Mn$_{5}$Fe$_{2}$ (Cmmm), double counting: fixed, bands: r2scan, kelvin: 600 / r2SCAN+DMFT at 600 K with a fixed double counting / resistivity's change with a tenth of the assumed scattering rate 6 % / paramagnet's power factor at 600 K by DMFT 0.5 μW/(cm K²) / paramagnet's electronic thermal conductivity at 600 K by DMFT 13.5 W/(m K)